Calculated properties

trigonal AlPSiS in P3m1, No. 156 | r2SCAN+D3(BJ) | volume 21.1 Å^3/atom
Cs2PbZn2S4 in C2/m | MACE-MPA-0+D3(BJ) (machine-learned potential) | B0 28 GPa
RuGa2 in Fddd, +2.25% biaxial strain in the (001) plane, other dimensions held | DFT-PBEsol | E(ε) − E(0) 14.35 meV/atom | average in-plane stress (σxx + σyy)/2 (tensile > 0) 7.554 GPa
2H-barium nickel trioxide, (0001) plane strained biaxially by +3% | DFT-r2SCAN | E(ε) − E(0) 15.44 meV/atom | average in-plane stress (σxx + σyy)/2 (tensile > 0) 5.844 GPa
InGaBP3 in P63mc, -2% biaxial strain in the (0001) plane | DFT-HSE06 | calculated band gap Eg 0.63 eV
trigonal MgCd2S3 in P-3m1, No. 164, (0001) plane strained biaxially by -1% | PET-OMAD-S (machine-learned potential) | directionally averaged lattice thermal conductivity κL at room temperature 2.064 W/(m·K) | 300 K lattice thermal conductivity (LTC) transverse to the c axis 2.132 W/(m·K) | c-axis κ_lat at room temperature 1.927 W/(m·K) | mean phonon thermal conductivity κph at room temperature, excluding phonon-isotope scattering 2.072 W/(m·K)
orthorhombic Sr2Ag2AsPO8 in Amm2, No. 38 | DFT-PBEsol | average ε∞ 3.671 | n∞ (orientational average) 1.916
orthorhombic Ti5Ru in Cmmm, No. 65, uniaxial strain ∥ [100]: +3%, transverse dimensions constant | DFT-r2SCAN | near-Fermi-level density of states (DOS, window half-width ≈ 0.2 eV) 1.144 states/eV per atom | E(ε) − E(0) 9.989 meV/atom | tension-positive uniaxial stress 6.471 GPa
tetragonal Li2ZnSnS4 in I-42m, No. 121 | r2SCAN+D3(BJ) | hole effective mass mh* harmonically averaged over directions 0.626 m_0
trigonal Hf2NbC3 in P-3m1, No. 164, -0.8% uniaxial strain parallel to [0001] | MACE-MPA-0 (machine-learned potential) | E(ε) − E(0) 1.143 meV/atom | tension-positive uniaxial stress -3.765 GPa
rhombohedral Ta2PtCu3 in R-3m, No. 166, same cell size and shape as Ta2PtAl3 | EAM (force field) (remark: doubtful: it relaxed to a cell whose proportions differ from the given one's by over 8%; without LO-TO splitting) | top zone-centre optical mode 267 cm^-1
Hf2Cr3Mn in R-3m | DFT-PBEsol | lowest q = 0 optical phonon frequency ν_opt (minus sign if imaginary) 160.8 cm^-1